Calculated properties

HSE06 predicts that Se site substituted by OH in free-standing 2D 1T-SnSe2 (remark: depends on the cell's size; a lower bound, as the guest's own compounds aren't counted; not checked against measurements) has a formation energy for q = 0, Sn-rich, with μ_O set by O2 gas and μ_H by H2 gas of -2.25 eV and a formation energy for q = 0, Se-rich, with μ_O set by O2 gas and μ_H by H2 gas of -1.64 eV.
rev-vdW-DF2 predicts that AlH(acac) adsorbed on Al-terminated θ-CuAl2(001) (acac: acetylacetonate) (remark: the surface itself rearranges) has a work function change upon adsorption at one adsorbate per 1.46 nm² of -0.11 eV and a largest harmonic frequency of the adsorbed species of 3067 cm^-1.
HSE06 (relaxed in HSE06) gives O-site vacancy in amorphous quaternary In–Ga–Zn–O, In:Ga:Zn = 1:4:1 (model 5 (174 atoms/cell), Fermi level at E_C, reservoir ½O2) (remark: a learned potential made the glass; not checked against measurements) a formation plus migration energy for long-range diffusion, from the lowest-energy site, charge state +2 of 4.13 eV.
RPBE//rev-vdW-DF2 gives the reaction HCOOH* → HCOO* + H* on Mo(110) precovered with 8.9 Cl per nm² (1.12 nm² cell) (remark: the layer rearranges into a higher form than its reference, and a lower one may exist) an E_a from the adsorbed reactant of 1.38 eV and a reverse activation barrier from the separately adsorbed products of 0.54 eV.
r²SCAN+rVV10//rev-vdW-DF2 gives the reaction of adsorbed Mo(NH2)Cl with adsorbed H to produce adsorbed Mo(NH2) and HCl on the Mo/N-terminated (001) surface of β-Mo2N (remark: this method puts whole depositions too far uphill; the program warned about an electronic state) a Δ_rE for separately adsorbed species of 2.72 eV.
r²SCAN-D4/SMD//B3LYP-D4 with no outer waters gives the aqueous conversion of [CoCl5(H2O)]²⁻ (octahedral, singlet) to [CoCl5(H2O)]²⁻ (octahedral, quintet) (remark: not checked against measurements; a closed shell was kept, though an open one is lower; a species may have a lower form) a ΔG° at 25 °C of 0.8 kJ mol⁻¹.
rev-vdW-DF2 predicts that the band of the Ge-H stretch of GeH bonded to three Si (one mode per cell) at the reacting site after the step Cl* + H* → HCl(g) (with one atom from each of two neighbouring top atoms that aren't dimerised (SiH-Cl and GeH-H); each site atom also has an outer H) on Si(001)-(2×1) slab with the remaining surface sites passivated by hydrogen (in-plane cell area of 2.4 nm²) (remark: not checked against measurements; the product may have lower forms) has an integrated IR absorption intensity per cell, polarised along the surface normal of 24 km/mol.
PBE0-D3(BJ)//ωB97X-D3(BJ) gives F⁻ formation via the gas-phase ion-pair process NiF + e → F⁻ + Ni⁺ + e (remark: not checked against measurements) a thermochemical threshold E_th(0 K) of 8.75 eV.
ωB97M-V//ωB97X-D3(BJ) gives gaseous Re(NH2) (name: amidorhenium) (remark: a structure keeps a stray imaginary mode) a ΔE_relax (anion, neutral geometry → anion geometry) of -0.18 eV.
r²SCAN+rVV10 gives the reaction CH3S* + H2 → MeSH + H* at a full inhibitor layer of methanethiol (bound by MeSH → CH3S* + ½ H2; 6.1 per nm²) on bare Cu(111) (1.48 nm² cell) a H–S separation at the saddle point for the bond that forms of 1.66 Å, a transition-state distance of the cleaved H-H bond of 1.07 Å, a smallest of the 3 scissile sulfur–copper bond distances at the transition state of 2.31 Å, a longest sulfur–copper distance in the transition state among the 3 such bonds broken in the reaction of 3.06 Å, a lower limit of the transition-state imaginary frequency of 950 cm^-1 and a ΔZPE‡ relative to the separated reactants of 0.02 eV.
r²SCAN + Landauer transport gives Al at the symmetric tilt GB in hcp Ru with boundary plane (10-11) and tilt axis [1-210] (occupying Ru lattice sites, 2.53 solutes per nm²) (remark: this method missed its lab check on pure metals' clean boundaries; may not be converged) an additional specific resistance due to the solute of 0.281 fΩ m², an areal resistance of 0.565 fΩ m², a mean reflection coefficient for electrons of 47.9 % and a ballistic Landauer conductance per unit area of 0.8466 ×10¹⁵ S/m².
r2SCAN gives an O atom (bonded to 2 In and 1 Zn; to 2 In and 2 Zn without the defect; 2.74 Å from the defect) at an O vacancy (charge +2; the missing O was bonded to 2 In and 1 Zn; nearest metals Zn at 2.1 Å, In at 2.4 Å, In at 2.4 Å, Zn at 3.0 Å and In at 3.3 Å) in amorphous In-Ga-Zn oxide (In:Ga:Zn = 5:1:6) (remark: not checked against measurements; a learned potential made the glass; includes a lasting rearrangement of the glass; without the cell's charged background, about 0.2 eV higher per unit of positive charge; with the core hole its sign may differ) an O 1s XPS binding energy shift (initial-state approximation) referenced to the mean of all O sites in the defect-free film of -0.27 eV and an O 1s binding energy shift in the initial-state approximation, relative to the same atom without the defect of -0.42 eV.